{"formula": "Mg3Ag3Ga2", "sg": "P-62m", "xc": "r²SCAN", "product of resistivity and electron mean free path along the least favourable axis [×10⁻¹⁶ Ω m²]": 18.7}
{"formula": "Y8Ge5Sb", "sg": "I-4", "xc": "r²SCAN", "plasma frequency [eV]": 1.40, "root-mean-square Fermi velocity [×10⁵ m/s]": 1.79, "ρ_0 × λ [×10⁻¹⁶ Ω m²]": 49.6, "minimum unscreened plasma frequency [eV]": 1.27, "maximum Drude plasma frequency [eV]": 1.64, "product of resistivity and electron mean free path along the most favourable axis [×10⁻¹⁶ Ω m²]": 37.9}
{"formula": "Fr4HfS4", "sg": "I-42m", "xc": "HSE06", "calculated min. direct gap [eV]": 3.59, "calculated band gap in the presence of spin-orbit coupling [eV]": 3.53, "calculated smallest direct gap including spin–orbit coupling (SOC) [eV]": 3.58}
{"formula": "Ca4CrN4", "sg": "P-1", "xc": "r²SCAN", "E_form [eV per atom]": -1.05}